Computed values

Sc4AuCu2Zn (R-3m) by DFT (r2SCAN) => volume 18 Å³/atom
cubic Ti-Pt compound Ti3Pt (Pm-3n, No. 223) by SevenNet-l3i5 (machine-learned potential) => bulk modulus 159 GPa
monoclinic La4GeAsTe2 (P2/m, No. 10), -0.5% isotropic strain within the (010) plane by hybrid DFT (HSE06) => computed band gap 0.0 eV
rhombohedral Ta2Mn3Ge (tantalum manganese germanide) (R-3m, No. 166), 120° spin structure by DFT (PBEsol) => lattice constant a 4.799 Å, lattice constant c 11.97 Å, density 12.50 g/cm³, mean distance to the nearest neighbour 2.541 Å